## ScTaO₄ (Cmmm), -3.6% isotropic strain within the (001) plane
MACE-MPA-0 (machine-learned potential) results
strain energy: 36.58 meV atom⁻¹
average in-plane stress (tensile positive): -14.00 GPa

## LiSbZr₂O₆ (C2/m)
DFT (LDA) results
CBM effective mass: 0.83 mₑ